Calculated properties

hexagonal Na2Be3S4 in P-6m2, (0001) biaxial strain, ε = +1.2% by DFT (PBEsol) -> lattice strain Δd/d0 of the (0001) planes -0.524 %